DFT results

## orthorhombic CuAg2SbTe4 (Cmmm, #65)
MACE-MPA-0 (machine-learned potential) results
Θ_D (elastic): 172.5 K

## orthorhombic Ta5Mo (Cmmm, #65)
EAM (force field) results
Θ_D (elastic): 277.3 K

## monoclinic RaSe2 (C2/c, #15)
DFT (PBEsol) results
Θ_D (elastic): 131.2 K

## orthorhombic RbAuS (Cmcm, #63)
r2SCAN meta-GGA results
Θ_D (elastic): 125.3 K

## orthorhombic CaAg2SiS4 (I222, #23)
MACE-MPA-0 (machine-learned potential) results
Θ_D (elastic): 211.8 K

## triclinic SrCaF2Br2 (P-1, #2)
DFT (PBEsol) results
Θ_D (elastic): 188.7 K

## monoclinic RbKS5 (Cm, #8)
r2SCAN meta-GGA results
Θ_D (elastic): 137.1 K

## rhombohedral LuCdPO (R-3m, #166)
DFT (PBEsol) results
Θ_D (elastic): 319.3 K